Computed values

The reaction SiH(NMe2)3 → SiH(NMe2)2* + NMe2* (dissociative adsorption) on bare ZrO2(-111) (monoclinic) (computational cell spanning 1.33 nm^2) was studied in r2SCAN+rVV10 (remark: this method missed its lab check on barriers; no saddle was found; the barrier from the intact adsorbed state is unknown), where its activation barrier (from the start of the path) equals 0.00 eV.
The reaction SiHCl3(g) → SiCl3* + H* (dissociative adsorption) at the two atoms of one dimer (bare Si and bare Si) on otherwise H-covered 3C-SiC(001)-2×1 (1.52 nm² simulation cell) was studied in RPBE//r2SCAN+rVV10 (remark: r2SCAN+rVV10 missed its lab check on barriers), where its activation barrier (from the adsorbed state) equals 0.42 eV, its transition-state energy (relative to the separated reactants) equals 0.71 eV, its reverse barrier equals 2.46 eV and its overall barrier (largest rise from any state to a later one) equals 0.71 eV.
Within r2SCAN+rVV10, the etch step (*O)3Si(OH) + HF(g) + H2O(g) → (*O)2SiF(OH) + *OH + H2O(g) (HF breaking the Si-O back bond, with H2O as the proton's relay) on SiO2 (amorphous) with 2.1 × 10¹⁴ OSiMe3/cm² and 2.1 × 10¹⁴ OH/cm² (Si site with initial Si-O bond lengths of 1.60, 1.61, 1.62 and 1.65 Å, cleavage of the 1.61 Å bond, 1.45 nm² surface cell) (remark: this method missed its lab check on barriers; a higher saddle may lie on the way; a lower path may exist; one patch of a glass that a learned potential made; one site of one small amorphous model) is found to have an activation barrier (from the adsorbed state) of 1.48 eV and a transition-state energy (relative to the separated reactants) of 0.27 eV.
The reaction N-H* + N-Sn(NMe2)3* → (N)2Sn(NMe2)2* + HNMe2 (later ligand exchange; following N-H* + Sn(NMe2)4 → N-Sn(NMe2)3* + HNMe2; the grafted Sn is bonded to one NH of the surface) on β-Si3N4(0001) terminated with 6.0 NH2 and 6.0 NH groups per nm² (computational cell spanning 1.50 nm^2) was studied in HSE06-D3(BJ)//r2SCAN+rVV10 with a ωB97M-V cluster correction (remark: r2SCAN+rVV10 missed its lab check on barriers; may be largely strain), where its activation barrier equals 1.44 eV and its reverse barrier (from the adsorbed products) equals 1.18 eV.
Within ωB97M-V//r2SCAN+rVV10, the reaction O-H* + WF6 → O-WF5* + HF (first ligand exchange) on hexagonal La2O3(0001) hydroxylated to 10.0 OH/nm² (1.20 nm² simulation cell) (remark: r2SCAN+rVV10 missed its lab check on barriers; a higher saddle may lie on the way; a more strongly bound state lies off this path; other bonds change too) is found to have an activation barrier (from the adsorbed state) of 1.05 eV.
Within r2SCAN+rVV10, the etch step CCl4(g) → CCl3 (on 1 Ru) + Cl (on 1 Ru), where the CCl3 is held only through its Cl, with no bond from its C to the surface (CCl4 breaking its C-Cl bond) on RuO2 (110) surface, no adsorbates (in-plane supercell area: 1.18 nm2) (remark: not checked against measurements; r2SCAN+rVV10's magnetism here may be an artefact) is found to have an activation barrier (from the adsorbed state) of 0.30 eV, a transition-state energy (relative to the separated reactants) of -0.90 eV and an overall barrier (largest rise from any state to a later one) of 0.30 eV.
The etch step *Ga + *NH2 + HF(g) + HF(g) → *Ga-F + HF(g) + NH3(g) (HF turning NH2 into NH3, with a second HF as the proton's relay) on GaN(10-10), with one NH2 on each top Ga and one H on each top N (0.99 nm² cell) was studied in rev-vdW-DF2//r2SCAN+rVV10 (remark: not checked against measurements; a higher saddle may lie on the way; the saddle covers only a later part of the step; the saddle covers only part of the step), where its activation barrier (from the start of the path) equals 0.98 eV, its transition-state energy (relative to the separated reactants) equals -1.14 eV, its reverse barrier (from the adsorbed products) equals 0.58 eV and its overall barrier (largest rise from any state to a later one, desorption included) equals 1.23 eV.
Within RPBE//r2SCAN+rVV10, the ligand transfer F* + AlCl(CH3)2 → Cl* + AlF(CH3)2, which hands Cl to a top Ga atom (originally bonded to 3 F and 2 O) on (010) surface of fluorinated β-Ga2O3, 11.6 F atoms/nm² (in-plane supercell area: 1.37 nm2) (remark: r2SCAN+rVV10 missed its lab check on barriers; a higher saddle may lie on the way; a lower path may exist; the surface is metastable, as it has a lower form) is found to have an activation barrier (from the adsorbed state) of 0.41 eV, a transition-state energy (relative to the separated reactants) of -0.34 eV and a reverse barrier (from the adsorbed products) of 0.43 eV.